Computed values

Crystal	Space group	Case	Method	Remark	Result	measured
Sc4MoN4	#129	-	DFT (r2SCAN)	the magnetic order is undecided	largest atomic magnetic moment 0.22 μB; net magnetization 0.03 T; abs(P(E_F)) 10 %; energy by which FM order is favored over the best competing order 0.0 meV per magnetic atom	-
ZnFeAl2Te6	#3	-	r²SCAN+rVV10	-	cell volume per atom 28.8 A^3/atom	-
(AsF3)(BF3)	#4	-	r²SCAN+rVV10	-	cell volume per atom 13.9 A^3/atom	-
Ba2InF7	C2/c	-	DFT (r2SCAN)	-	enthalpy of formation -3.64 eV/atom	-
Co6InN3	#25	-	DFT (r2SCAN)	the magnetic order is undecided	largest atomic magnetic moment 2.08 μB; net magnetization 0.81 T; abs(P(E_F)) 50 %; energy by which FM order is favored over the best competing order 0.0 meV per magnetic atom	-
NbV2O6	Cmcm	-	r²SCAN+U	-	cell volume per atom 14.0 A^3/atom	-
CuMgMnPtSe4	#164	-	r²SCAN+rVV10	the magnetic order is undecided	largest atomic magnetic moment 4.40 μB; net magnetization 0.07 T; abs(P(E_F)) 15 %; energy by which FM order is favored over the best competing order -125 meV per magnetic atom	-
NiF4	C2/m	-	r²SCAN+U+rVV10	the magnetic order is undecided	magnetic moment per atom 0.20 Bohr magnetons per atom	-
Bi2Se3	Pnnm	-	hybrid DFT (HSE06)	-	theoretical electronic band gap 0.79 eV	Bi2Se3 (phase not stated): band gap 0.3 eV (bulk, approximate)
Ta3NiH4	P4	-	a learned potential, on a structure that the potential relaxed and DFT didn't	-	volume after relaxation with a machine-learning interatomic potential instead of DFT 9.15 A^3/atom; energy of formation ΔE_f from a machine-learned interatomic potential at the geometry optimized with that potential rather than DFT -0.086 eV/atom; MLIP energy above competing phases (MLIP-relaxed structure, no DFT relaxation) 104 meV atom⁻¹	-
AlCrGeSe5	#2	-	r²SCAN+rVV10	-	theoretical electronic band gap 1.09 eV	-
Ca5Pd3N5	P4/mmm	double counting: fixed, bands: pbesol, kelvin: 600	PBEsol+DMFT at 600 K with a fixed double counting	-	smaller of the magnetic-ion shares of the valence and conduction band edge states in DMFT, taken as 0 when no gap exists or a wide band sets it 0.00 %	-
MnInF3	P213	-	r²SCAN+U	-	enthalpy of formation -2.44 eV/atom	-
K4Pt5I6Cl12	#2	-	DFT (r2SCAN)	-	elastic shear modulus 4 GPa; Young modulus 10 GPa	-
SrBeSi5 (010)	#36	-	DFT (r2SCAN)	-	surface energy γ 0.99 J/m^2	-
K2MgSiO4 (110)	#20	-	DFT (r2SCAN)	-	surface energy γ 0.76 J/m^2	-